HSEsol predicts that zirconium tin selenide (ZrSnSe₄) (I-4, No. 82) has a theoretical widest band gap in the vicinity of the Fermi level of 1.680 eV and a theoretical energy gap between occupied and unoccupied states of 1.680 eV.
r²SCAN-L predicts that Cu substituting for Ir in RuIrNi2Al4 (R-3m) (1 in 4) has a D(E) averaged from about 0.4 eV below to about 0.4 eV above EF of 0.449 states/eV per atom.
r²SCAN+SOC gives Al substituting for Si (next to 3 Co and 1 Ni) in TaCoNiSi3 (R3m) (1 in 12) a D(E) averaged from about 0.4 eV below to about 0.4 eV above EF of 0.187 states/eV per atom.
r²SCAN gives a neutral V(Au) center (4-fold site) in Ba-Pd-Au-Zn compound Ba₂PdAu₃Zn₄ (P-4m2, No. 115) (30-atom supercell) a mean outward NN displacement Δr around the defect of -0.068 Å and a largest displacement of a host atom of 0.106 Å.